Formula  Space group  Case  Functional  Calculated band gap [eV]
CoOsF6  R-3  (11-20) surface plane, 13.0 Å thick film  DFT (PBEsol)  0.00